Compound; Symmetry; System; Functional; Surface energy per unit area [J/m^2]
CaVO2; R-3m; (10-14) surface; r2SCAN; 1.03